| crystal | symmetry | system | method | result |
|---|---|---|---|---|
| LiSb₂ | #63 | (100) in-plane biaxial strain of +1.5% | LDA | computed bandgap energy 0.00 eV |
| FeCrO₄ | - | ultrathin sheet, uniaxial strain of -1.5% in the sheet plane, transverse to the shortest primitive vector | PBEsol | unit-cell edge length a 2.842 Å; b 4.852 Å; mean NN distance 1.881 Å; distance between the outermost atomic planes 1.911 Å; shortest Fe–X distance (X in the first shell) 1.877 Å; maximum distance from Fe to its first-shell neighbors 1.881 Å |
| ZrWC₂ | #187 | uniaxial strain ε = +2.4% along [11̄00] | PBEsol | computed bandgap energy 0.00 eV |
| 1H-CaAlSi | - | - | PBE | mean atomic volume 22.3 A^3/atom |
| Ba2FeNbO6 | P4/mmm | +2% biaxial strain in the (001) plane | PW91 | net magnetic moment μ 0.43 μ_B/atom |
| HfPtSi4 | Amm2 | on the lattice of TiPtSi4 | RPBE | DOS near E_F (about ±0.2 eV) 0.438 states/eV per atom |
| InGa₃N₄ | #187 | - | PBE | mean atomic volume 12.7 A^3/atom |
| PbHfO2 | R3m | - | r²SCAN | DOS near E_F (about ±0.2 eV) 0.336 states/eV per atom; avg. Fermi velocity v_F 5.965 10⁵ m/s |